First-principles data

PET-MAD-S 1.6+D3(BJ) (machine-learned potential) run on Cd4Hg2S5Te (P3m1) finished: mean atomic volume = 26.6 Å³/atom
MACE-MPA-0 (machine-learned potential) run on Mg2 O3 Sn1 (#164) finished: mean atomic volume = 11.7 Å³/atom